DFT results

PET-OMAD-S+D3(BJ) (machine-learned potential) gives BiTlCs2Br6 (Fm-3m, #225) ((001) in-plane biaxial strain of -2.4%, no out-of-plane cell relaxation) an elastic strain energy of 8.394 meV atom⁻¹ and a mean in-plane stress (negative in compression) of -1.562 GPa.
LDA predicts that SC16 GaAs (Pa-3) (-1.5% biaxial strain in the (111) plane) has an elastic strain energy of 4.461 meV atom⁻¹ and a mean in-plane stress (negative in compression) of -2.393 GPa.
MACE-MPA-0 (machine-learned potential) predicts that ordered NiGe0.25Si0.75 (Pm, #6) (under biaxial strain of -0.8% in the (001) plane) has an elastic strain energy of 1.193 meV atom⁻¹ and a mean in-plane stress (negative in compression) of -1.938 GPa.
PET-OMat-S (machine-learned potential) gives Sn2Au2CuAg (Immm, #71) (-0.75% uniaxial deformation along [001]) an elastic strain energy of 0.248 meV atom⁻¹ and a σ (uniaxial, tension positive) of -0.534 GPa.
LDA gives Ga2InAs2Sb (Imm2, #44) ((001) in-plane biaxial strain of +2%, no out-of-plane cell relaxation) an elastic strain energy of 8.421 meV atom⁻¹ and a mean in-plane stress (negative in compression) of 2.504 GPa.
PET-OMAD-S (machine-learned potential) predicts that LaCN2Cl (P21/m, #11) (under biaxial strain of +1.5% in the (001) plane) has an elastic strain energy of 3.036 meV atom⁻¹ and a mean in-plane stress (negative in compression) of 2.001 GPa.
PET-OMAD-S (machine-learned potential) gives Cs2HfI6 (Fm-3m) (+3% biaxial strain in the (110) plane, other dimensions held) an elastic strain energy of 5.119 meV atom⁻¹ and a mean in-plane stress (negative in compression) of 0.575 GPa.
CHGNet 0.3.0 (machine-learned potential) gives Mo2W3Ta (Cm, #8) (-1% uniaxial deformation along [010]) an elastic strain energy of 0.567 meV atom⁻¹ and a σ (uniaxial, tension positive) of -1.161 GPa.
PET-OMat-S (machine-learned potential) gives WMoAsP (Pmm2) (+4.5% uniaxial strain along [010], other dimensions held) an elastic strain energy of 36.88 meV atom⁻¹ and a σ (uniaxial, tension positive) of 15.61 GPa.
EAM (force field) gives NiCo2Pd (P21/m, #11) (under biaxial strain of +2% in the (100) plane) an elastic strain energy of 7.520 meV atom⁻¹ and a mean in-plane stress (negative in compression) of 4.889 GPa.
PBE gives Bi2PbPt4Sb (Pmm2, #25) ((001) in-plane biaxial strain of +3%, no out-of-plane cell relaxation) (remark: doubtful) an elastic strain energy of 28.16 meV atom⁻¹.
SevenNet-0 (machine-learned potential) gives FeSi-type RuSi (P213, #198) ((001) in-plane biaxial strain of +3.6%, no out-of-plane cell relaxation) an elastic strain energy of 25.10 meV atom⁻¹ and a mean in-plane stress (negative in compression) of 4.726 GPa.
PBEsol predicts that AlGa2InO6 (Cm, #8) (under biaxial strain of +0.8% in the (001) plane) has an elastic strain energy of 1.170 meV atom⁻¹ and a mean in-plane stress (negative in compression) of 2.407 GPa.
PBE gives a two-dimensional structure of ordered Cd0.5Hg0.5Br2 (in-plane uniaxial ε = +1.6%, ⊥ shortest lattice translation) an elastic strain energy of 0.463 meV atom⁻¹ and a uniaxial stress (tension positive) of 0.235 N/m.
PET-OMat-S (machine-learned potential) predicts that Ti2NbGe6 (C222) (-2% biaxial strain in the (010) plane) has an elastic strain energy of 12.58 meV atom⁻¹ and a mean in-plane stress (negative in compression) of -6.329 GPa.
MACE-MPA-0 (machine-learned potential) predicts that MnFeNi6 (P4/mmm) (+2.4% uniaxial strain along [001]) has an elastic strain energy of 3.780 meV atom⁻¹ and a σ (uniaxial, tension positive) of 4.634 GPa.
Vashishta (force field) predicts that 19H-SiC ((0001) in-plane biaxial strain of +2.4%, no out-of-plane cell relaxation) has an elastic strain energy of 18.29 meV atom⁻¹ and a mean in-plane stress (negative in compression) of 10.94 GPa.
PBE predicts that TaNbSe5 (Cm) (-3% uniaxial strain along [001]) has an elastic strain energy of 2.729 meV atom⁻¹ and a σ (uniaxial, tension positive) of -0.726 GPa.
PET-OMAD-S (machine-learned potential) gives Mo2TaSc (P2/m, #10) (under biaxial strain of -2% in the (001) plane) an elastic strain energy of 9.958 meV atom⁻¹ and a mean in-plane stress (negative in compression) of -4.955 GPa.
PBEsol gives a two-dimensional structure of ordered W0.5Mo0.5Se2 (biaxial in-plane strain ε = -2.4%) an elastic strain energy of 17.97 meV atom⁻¹ and an average in-plane stress (tensile positive) of -3.937 N/m.
GFN1-xTB (tight binding) gives Ge3Si (P63mc) (+4.5% shear strain between [0001] and [1-100]) an elastic strain energy of 4.563 meV atom⁻¹ and a τ_shear of 1.357 GPa.
optB88-vdW gives SbNbN2Cl2 (R3m) (+2.25% shear strain between [1-100] and [0001]) an elastic strain energy of 0.368 meV atom⁻¹ and a τ_shear of 0.302 GPa.
SevenNet-0 (machine-learned potential) gives Ni3PdGe4 (Pm, #6) (-3% uniaxial deformation along [100]) an elastic strain energy of 2.292 meV atom⁻¹ and a σ (uniaxial, tension positive) of -1.720 GPa.
MACE-MPA-0 (machine-learned potential) predicts that cubic TiS2 (Fd-3m) (+1.5% biaxial strain in the (001) plane, other dimensions held) has an elastic strain energy of 2.597 meV atom⁻¹ and a mean in-plane stress (negative in compression) of 1.358 GPa.
PBEsol predicts that Hf2SrBaO6 (P4/mmm, #123) (under biaxial strain of +1.6% in the (110) plane) has an elastic strain energy of 5.921 meV atom⁻¹ and a mean in-plane stress (negative in compression) of 5.472 GPa.
PET-OMAD-S (machine-learned potential) predicts that MgGeN2 (P3m1, #156) (under biaxial strain of +3% in the (0001) plane) has an elastic strain energy of 18.70 meV atom⁻¹ and a mean in-plane stress (negative in compression) of 7.858 GPa.
SevenNet-0+D3(BJ) (machine-learned potential) gives Sn5SiGe6 (P3m1, #156) (under biaxial strain of -1% in the (11-20) plane) an elastic strain energy of 0.975 meV atom⁻¹ and a mean in-plane stress (negative in compression) of -0.573 GPa.
rev-vdW-DF2 predicts that PtSn4 (Ccce) (+1.5% biaxial strain in the (001) plane, other dimensions held) (remark: doubtful) has an elastic strain energy of 4.742 meV atom⁻¹.
Buckingham (force field) gives TiO2 (Fd-3m) (+0.75% biaxial strain in the (001) plane) an elastic strain energy of 0.250 meV atom⁻¹ and a mean in-plane stress (negative in compression) of 0.211 GPa.
MACE-MPA-0 (machine-learned potential) gives ZnCs2SeSO6 (R-3m, #166) (under biaxial strain of -0.5% in the (0001) plane) an elastic strain energy of 0.337 meV atom⁻¹ and a mean in-plane stress (negative in compression) of -0.594 GPa.
PBE gives Na2TaNbO6 (R3) (+1% biaxial strain in the (0001) plane) an elastic strain energy of 2.094 meV atom⁻¹ and a mean in-plane stress (negative in compression) of 2.754 GPa.
PBEsol predicts that BaMoP2O8 (C2/m) (-0.8% biaxial strain in the (001) plane) has an elastic strain energy of 0.968 meV atom⁻¹ and a mean in-plane stress (negative in compression) of -1.056 GPa.